r²SCAN run on FeCrGe in P4/nmm finished: energy of formation = -0.07 eV per atom
r2SCAN+rVV10 run on BiAu2AgO in P21/c finished: energy of formation = -0.44 eV per atom
r²SCAN run on FeNaGeO4 in Pnma finished: energy of formation = -1.79 eV per atom
HSE06+D3 run on NbSnF6 in C2/m finished: energy of formation = -2.78 eV per atom
rev-vdW-DF2 run on molybdenum disulfide in P42/nmc finished: energy of formation = -0.28 eV per atom [measured: MoS2 (P63/mmc): formation enthalpy -276.1 kJ/mol, or -0.9539 eV/atom (single crystal, 298 K)]
r²SCAN run on CrSi3 in P21/m finished: energy of formation = -0.11 eV per atom
r2SCAN+rVV10 run on Au5Fe2As3 in Pm finished: energy of formation = 0.01 eV per atom
r²SCAN run on LaYGa2O6 in C2/c finished: energy of formation = -2.99 eV per atom